First-principles data

formula  symmetry  system  method  ⁹¹Zr quadrupole coupling constant C_Q [MHz]  N↑ − N↓ in the atom's Voronoi cell [electrons]
monoclinic ZrO2  P21/c  F on O's site next to Sc on Zr's site, charge +1, spin 1/2, on the O site with 3 Zr at a mean 2.09 Å, about C1 symmetry, nucleus: Zr with 7 O at 2.05 to 2.24 Å, 2.19 Å from the atom with the most spin  r2SCAN on HSE06 geometries  -23.3  -0.016